Task: estimate the HSE06 on r2SCAN geometries result for an In atom (bonded to 6 O; 3.99 Å from the defect) at an O vacancy (charge 0; the missing O was bonded to 3 In and 1 Zn; nearest metals In at 1.2 Å, Zn at 2.1 Å, In at 2.3 Å, In at 3.1 Å and In at 3.2 Å) in a-InZnO (In:Zn = 1:2) (remark: such values missed their lab check, which had only other elements; a learned potential made the glass; the structure isn't a minimum in HSE06).
Answer: ¹¹⁵In NQCC (C_Q) -197 MHz

Task: estimate the rev-vdW-DF2 result for the reaction Ti(CH3CH(CH3)O)3N* → Ti(CH3CH(CH3)O)3* + N* on N/Ti-terminated TiN(100) (remark: the saddle has no imaginary mode on a rigid slab).
Answer: dTS(Ti-N), breaking bond 2.13 Å, net Bader charge of the adsorbate at the transition state -0.80 e and change in forward activation energy on including zero-point energy -0.02 eV